Calculated properties

Formula & Symmetry & Case & Theory & Result \\
\hline
Ta₄Pt₅Sn₄Ge & I4̄ & - & DFT (r2SCAN) & atomic volume 21.1 Å³ per atom \\
LiTaTeO₆ & P4₂nm & - & DFT (r2SCAN) & self-trapped hole (STH) binding energy 0.41 eV; hole polaron level depth (ε_pol − E_VBM) 1.78 eV \\
La2Au2Ti3O10 & Cmce & (201) surface & DFT (r2SCAN) & surface formation energy 1.12 J m-2 \\
Zn₅I₂O₁₂ & P312 & - & DFT (r2SCAN) & E_f -0.94 eV per atom \\